DFT results

PdNi6Al [P4/mmm], -0.8% biaxial strain in the (001) plane by PET-OMat-S (machine-learned potential) → energy relative to the unstrained cell 0.984 meV/atom, mean in-plane stress, positive in tension -1.731 GPa
ordered Si0.5Sn0.5 [Cm], +2% (001) biaxial strain, out-of-plane dimension fixed by MACE-MPA-0+D3(BJ) (machine-learned potential) → energy relative to the unstrained cell 9.074 meV/atom, mean in-plane stress, positive in tension 2.550 GPa
InScO3 [R32], shear strain of +2.25% between the [1-100] and [0001] directions by DFT-LDA → energy relative to the unstrained cell 1.343 meV/atom, shear stress 1.596 GPa
rhombohedral perovskite BiAlO3, +2% (0001) biaxial strain by DFT (PBE) → energy relative to the unstrained cell 10.49 meV/atom, mean in-plane stress, positive in tension 7.074 GPa